Computed values

We ran ωB97M-V/SMD//B3LYP-D4 on the first transition state in the aqueous cleavage of the Si-O bond of Si(CH3)(OH)2-OSiH3 (a cluster model of a low-k organosilicate) by acid hydrolysis with H3O⁺ (1 further explicit water, etchant at 1 mol/L, associative path; at this point: Si-O forms and H transfer) and found that its Si-O WBO (bond to leaving group) is 0.49, its q$_{IAO}$(central Si) is 1.81 e, its net atomic charge of the leaving O from IAO population analysis is -0.85 e and its Wiberg index of the developing Si···O bond is 0.20.

We ran r²SCAN on an extra C atom in amorphous Ti42C17N41 (in one cell, at the most stable site, with nearby atoms N 1.33, C 1.45, Ti 2.11, Ti 2.38, Ti 2.60, Ti 2.67 Å away) (remark: a most stable site has a host atom moved to another place, and a lower one may have been missed; a learned potential made the glass) and found that its QTAIM charge on C is 0.02 e, its approximate partial volume of C is 2.1 Å³ and its largest shift in a host atom's position (one nitrogen atom) is 1.66 Å.

When a Zn atom (neighbours O at 1.80, 1.84 and 2.06 Å; nearest metal Ga at 2.75 Å; 2.06 Å from the defect) at an O vacancy (charge +2; the missing O was bonded to 1 Ga and 3 Zn; nearest metals Ga at 2.0 Å, Zn at 2.1 Å, Zn at 2.6 Å, Zn at 2.7 Å and Ga at 3.2 Å) in amorphous Ga-Zn oxide (Ga:Zn = 1:5) is calculated with r²SCAN (remark: not checked against measurements; a learned potential made the glass; without the cell's charged background, about 0.2 eV higher per unit of positive charge; with the core hole its sign may differ), the Zn 1s XPS binding energy shift (initial-state approximation) referenced to the mean of all Zn sites in the defect-free film is 1.68 eV and the initial-state Zn 1s core-level binding energy shift relative to the same atom in the defect-free structure is 1.28 eV.

When Ba on Al's site in CuAu-ordered GaAlAs2 (P-4m2) (an ordered alloy) is calculated with HSE06 (remark: not checked against measurements), the ZPL position for electron capture by a center of charge 0 is 1.10 eV, the Franck–Condon shift for electron capture at charge 0 is 0.32 eV, the average vibrational quantum for electron capture by a centre of charge 0 is 18 meV, the classical CC-diagram barrier to nonradiative electron trapping by a defect of charge 0 is 0.48 eV, the free-to-bound emission peak (radiative electron capture, initial q = 0) is 0.78 eV and the free-to-bound emission linewidth at 300 K (electron capture in charge state 0) is 0.31 eV.

When an S atom (bonded to 3 Mo at 2.36 to 2.37 Å; 3.2 Å from the defect's centre; 1.4 Å into the monolayer MoS2 from the other interface) at an S vacancy (charge -2; spin moment 2 μB; 1.6 Å into the monolayer MoS2 from the interface) in a stack of a-Al$_2$O$_3$/1L-MoS$_2$ heterostructure is calculated with HSE06 ΔSCF on HSE06+D3(BJ) geometries (remark: atoms' shifts narrowly missed their lab check; one small model of the interface; the mean of any spin-split line), the S 2p core-level shift relative to the same atom in the defect-free structure is -1.10 eV.

We ran r²SCAN on a Re-for-Zn substitution in orthorhombic ordered Mg$_{0.5}$Zn$_{0.5}$O (Pmc2$_1$) (ordered alloy) (remark: the spin is unsure) and found that its m$_{loc}$(Re), q = +2, PAW-sphere projection is 0.85 Bohr magnetons and its m$_{loc}$(Re), q = 0, PAW-sphere projection is 2.41 Bohr magnetons.

We ran ωB97M-V/SMD//B3LYP-D4 on Al–Sb bond cleavage in Al(OH)$_2$(H$_2$O)-SbH$_2$ (a cluster model of AlSb) by HCl in aqueous solution (extra explicit H2O: 3, etchant: 1 mol/L, preassociated, pathway: metal binds incoming ligand first) (remark: this method missed its lab check; includes the metal's uptake of water; the metal may hold too few waters) and found that its Gibbs energy change ΔG for forming the prereaction complex from the separated reactants at 25 °C is -35.9 kJ mol⁻¹, its Gibbs free energy change ΔG on going from the separated reactants to the second TS (Al–Sb scission) at 25 °C is -1.9 kJ mol⁻¹, its Gibbs energy of the second intermediate relative to the separated reactants (with the bond broken and a new group other than water on the metal, 25 °C) is -30.6 kJ/mol and its ΔG(TS3, H transfer) vs. separated reactants at 25 °C is -19.0 kJ mol⁻¹.

We ran HSE06 on r2SCAN geometries on the recoil ejection of O from the surface of rearranged form of fluorinated wurtzite ZnO(10-10), with F (kick 25° from the outward normal at a random open azimuth to the O atom, which has 3 O-Zn bonds to the surface and lies 1.73 Å below the highest atom, 1.34 nm² cell at 0 K) (remark: not checked against measurements) and found that its energy required to fully detach neutral O without re-optimisation of any atomic positions is 6.41 eV.

When the band of the Si-O stretch of O bonded to Hf and Si (mixed with the Hf-O stretch of O bonded to Hf and Si; motion of the slab's own bonds; one mode per cell) at the reacting site after the step O-Hf(C5H5)(OH)2* + H2O → O-Hf(OH)3* + CpH (earlier: HfCp(NMe2)3 binds at O-H and loses NMe2 as HNMe2, then H2O replaces the grafted group's NMe2 with OH, releasing HNMe2 (twice)) on (101) surface of α-cristobalite SiO$_2$ with 4.9 Q³ silanols/nm² (cell area 1.6 nm²) is calculated with rev-vdW-DF2 (remark: the product may have lower forms), the average bond length for the stretching mode is 1.616 Å.

When the cleavage of the silicon–chlorine bond by aqueous F⁻ on a halogen-etched silicon surface modeled as a Si(SiH$_3$)$_3$–Cl cluster (with 6 extra explicit water molecules and 1 M etchant, via an associative route) is calculated with r2SCAN-D4/SMD//B3LYP-D4 (remark: this method missed its lab check; no saddle was found, so a constrained structure stands in for it), the Gibbs free energy change ΔG on going from the separated reactants to the second TS (Si–Cl scission) at 25 °C is -16.8 kJ mol⁻¹.

We ran RPBE ΔSCF on r2SCAN+rVV10 geometries on an F atom (bonded to 2 Al of the surface; one of 2 alike) of reacted ClF3 (split into Cl (on Al) and 3 × F (on Al)) on clean Al(111) (0.91 nm⁻² coverage) (remark: its lab check passed, but had no case like this; other products may be lower) and found that its BE(F 1s) relative to the Fermi edge with single-line experimental calibration is 685.47 eV.

We ran r2SCAN-D4//ωB97X-D3(BJ) on the gas-phase silylation Mo(N(CH3)2)4 + SiH2Cl2 → Mo(N(CH3)2)3(SiHCl2) + HN(CH3)2 (remark: not checked against measurements) and found that its ΔH of reaction at 298 K is 17.0 kJ mol⁻¹.

When Al on Y's site next to Al on Y's site in cubic Y2O3 (Ia-3) (charge -1, spin 1/2, on the Y site with 6 O at a mean 2.28 Å and the Y site with 6 O at a mean 2.28 Å, about C1 symmetry, nucleus: O with 4 Y at 2.23 to 2.35 Å, 4.47 Å from the atom with the most spin) is calculated with HSE06, the l = 1 component of the spin population in the atom's PAW sphere is 0.014 electrons.

We ran transition-state theory on r2SCAN+rVV10 on the reaction Si-OH + H2S → Si-SH + H2O of one molecule with one Si-OH bond in amorphous SiO$_2$ (OH/Si = 1/6, modeled as Si$_{36}$O$_{75}$H$_6$) (at one Si–O–H site with a 118° angle, chosen for a low-energy product, scissile bond 1.62 Å, 4 O on the attacked Si, 1 H and 1 Si on the leaving O) (remark: not checked against measurements; the glass is a bond-switching model; no tunnelling or back reaction) and found that its log10 of the attempt frequency in s⁻¹ at 900 °C, including the zero-point energy factor is 11.2.

We ran r2SCAN+rVV10//rev-vdW-DF2 on the surface step Al(CH3)2(C5H5)* → Al(CH3)(C5H5)* + CH$_3$* on NiAl(110), Al/Ni-terminated (remark: the same calculation in rev-vdW-DF2 missed its lab check; an adsorbate's ring lies on the surface, and has nearly left its metal) and found that its transition-state energy relative to the adsorbed reactant is 0.63 eV.

We ran ωB97X-D3(BJ) on the gas-phase oxidative addition Cu(hfac) + CH3CH2I → Cu(C2H5)(hfac)I (hfac: hexafluoroacetylacetonate) and found that its Cu Hirshfeld charge (first reactant) is 0.47 e, its length of the carbon–iodine bond that reacts in the second reactant is 2.13 Å, its second-reactant Mayer bond order for the C–I bond that undergoes reaction is 1.03 and its Hirshfeld atomic charge of C at the reaction center in reactant 2 is -0.08 e.

We ran r²SCAN on an extra Ni atom in amorphous SiBCN with 8% H (mean over cells' lowest sites) (remark: not checked against measurements; the glass is a bond-switching model; the guest binds to a flaw of the glass in some cells) and found that its acceptor level (0/-1) above E$_v$ is 1.97 eV.

When the transition state in the aqueous cleavage of the Hf-O bond of Hf(OH)3-OAl(OH)2(H2O) (a cluster model of doped or mixed HfO2) by HCl (3 further explicit waters, etchant at 1 mol/L, its parts already together, direct path with no adduct; at this point: Hf-Cl forms and Hf-O breaks) is calculated with ωB97M-V/SMD//B3LYP-D4, the Hf-O WBO (bond to leaving group) is 0.12, the q$_{IAO}$(central Hf) is 1.68 e, the net atomic charge of the leaving O from IAO population analysis is -0.90 e and the Wiberg index of the developing Hf···Cl bond is 0.43.

We ran r²SCAN on Mn substituting for Mo at the coincidence interface of tetragonal MoSi2(110) with β-Si3N4(0001) (one solute atom per 0.53 nm², matched at 3:1 surface cells, rotated by 29.9°, Si3N4 strained by 3.1% and 2.8%) (remark: this method missed its lab check; an idealized interface, with no sites tried inside the Si3N4; the fracture surfaces are metastable) and found that its Rice-Wang change in cleavage work per impurity atom (negative when embrittling), impurity left on the MoSi$_2$ side of the cleaved interface is 0.51 eV and its change in work of separation per unit area, solute on the MoSi$_2$ fracture surface is 0.15 J m-2.

We ran binary-encounter-Bethe (BEB) theory on G0W0 levels//ωB97X-D3(BJ) on gaseous Si(tBu)Cl3 (name: (tert-butyl)trichlorosilane) (remark: not checked against measurements) and found that its Maxwellian electron-impact ionization rate coefficient at T$_e$ = 2 eV is 3.6e-16 m³/s, its Maxwellian electron-impact ionization rate coefficient at T$_e$ = 3 eV is 3.7e-15 m³/s, its Maxwellian electron-impact ionization rate coefficient at T$_e$ = 5 eV is 2.9e-14 m³/s and its Maxwellian electron-impact ionization rate coefficient at T$_e$ = 10 eV is 1.6e-13 m³/s.

We ran r2SCAN with semicore states on an In atom (bonded to 6 O at 2.10 to 2.28 Å) in amorphous InGaZnO_x (In/Ga/Zn molar ratio 10/1/1) (quenched structure 6, no defects) (remark: such values missed their lab check, which had only other elements; a learned potential made the glass; the sign means little, as η is near 1) and found that its ¹¹⁵In nuclear quadrupole coupling constant (C_Q) is 179 MHz.

When gaseous PH2(OMe) (name: methoxyphosphine) is calculated with binary-encounter-Bethe (BEB) theory on G0W0 levels//ωB97X-D3(BJ) (remark: this method missed its lab check), the peak electron-impact total ionization cross section (TICS) is 8.97 Å².

We ran r²SCAN on a Ga atom (neighbours O at 1.81, 1.82 and 1.93 Å; H at 1.65 Å; nearest metal Zn at 3.00 Å; 1.65 Å from the defect) at an O vacancy holding two H (charge +2; as one H on metal and a hydroxyl; the missing O was bonded to 1 Ga and 2 Zn; nearest metals Ga at 1.7 Å, Zn at 2.1 Å, Zn at 2.1 Å, Zn at 2.9 Å and Zn at 3.8 Å) in amorphous Ga-Zn oxide (Ga:Zn = 1:1) (remark: not checked against measurements; a learned potential made the glass; without the cell's charged background, about 0.2 eV higher per unit of positive charge; with the core hole its sign may differ) and found that its Ga 1s XPS binding energy shift (initial-state approximation) referenced to the mean of all Ga sites in the defect-free film is 0.72 eV and its initial-state Ga 1s core-level binding energy shift relative to the same atom in the defect-free structure is 0.97 eV.

When tetragonal (P42/nmc) Hf0.5Zr0.5O2 with Mg on 3.12% of the cation sites and Ta on 6.25% of the cation sites (stress-free, one quasi-random Zr15Hf14Ta2MgO64 cell) is calculated with LDA (remark: the same calculation in r2SCAN+rVV10 missed its lab check; the tetragonal cell is distorted, and is tetragonal only on average), the relative energy with respect to the ferroelectric Pca2_1 phase is 38.8 meV per formula unit.